{"compound": "tetragonal diindium pentatelluride", "space_group": "I4/m, No. 87", "method": "PBE", "theoretical band gap [eV]": 0.78}
{"compound": "Si2GeSn", "space_group": "P3m1", "system": "(11-20) surface, 4.1 Å film, hydrogen-capped", "method": "HSEsol", "theoretical band gap [eV]": 3.49}
{"compound": "(0001) rhombohedral dirhodium trioxide surface", "space_group": "R3̄c, No. 167", "system": "14.0 Å slab", "method": "PBEsol", "remark": "doubtful: it includes the strain energy of another functional's geometry", "surface energy [J/m2]": 1.50}
{"compound": "K6Au2Si3Ge5", "space_group": "Pm", "method": "PBEsol", "formation energy [eV/atom]": -0.22}